Computed values

r2SCAN+rVV10 gives a short-circuited CoSi₂(111)/Al₀.₇₅Y₀.₂₅N(0001)/CoSi₂(111) capacitor with a wurtzite film and Si-terminated electrodes (8 cation planes thick, ordered alloy with zigzag chains of the rarer cation, fluorite-type CoSi2 strained to fit the film, abrupt single-domain model, at the interface that the polarization points away from) (remark: not checked against measurements; an electrode reconstructed) a number of contacts per unit area between film Y and electrode Co atoms of 2.7 per nm², a minimum distance between Y in the film and Co in the electrode of 3.16 Å and a mean interfacial bond length between film Y and electrode Co of 3.16 Å.